* amorphous SiO2 with 4.1 OH per nm², band of the antisymmetric C-H stretch of CH3 bonded to O (4 modes per cell) at the reacting site after the step O-H* + SiPh(OMe)3 → O-SiPh(OMe)2* + MeOH, 1.5 nm² cell: r2SCAN+rVV10 (remark: such values missed their lab check in r2SCAN+rVV10; one small patch, and a learned potential made the glass; the product may have lower forms) harmonic wave number of the lowest-energy mode in the band 3063 cm⁻¹, harmonic frequency ω of the band's highest-frequency mode 3128 cm⁻¹, ω_harm for an E-field along the surface normal 3102 cm⁻¹, harmonic vibrational wavenumber for polarisation in the surface plane 3086 cm⁻¹
* p(2×2) asymmetric-dimer phase of bare Si(100), band of the rock of CH3 bonded to Si (mixed with the antisymmetric Si-C stretch of CH3 bonded to Si; the 3rd highest in wavenumber of 3 such; 2 modes per cell) at the reacting site after the step SiMe3(NMe2) → SiMe3* + NMe2*, 1.2 nm² cell: r2SCAN+rVV10 (remark: the product may have lower forms) harmonic wave number of the lowest-energy mode in the band 676 cm⁻¹, harmonic frequency ω of the band's highest-frequency mode 698 cm⁻¹
* β-Si₃N₄(0001) (NH₂: 6.0 nm⁻², NH: 6.0 nm⁻²), band of the umbrella of CH3 bonded to Si (2 modes per cell) at the reacting site after the step N-H* + SiMe3Cl → N-SiMe2Cl* + CH4, 1.5 nm² cell: r2SCAN+rVV10 (remark: such values missed their lab check in r2SCAN+rVV10; the product may have lower forms) harmonic wave number of the lowest-energy mode in the band 1261 cm⁻¹, harmonic frequency ω of the band's highest-frequency mode 1267 cm⁻¹, ω_harm for an E-field along the surface normal 1267 cm⁻¹, harmonic vibrational wavenumber for polarisation in the surface plane 1262 cm⁻¹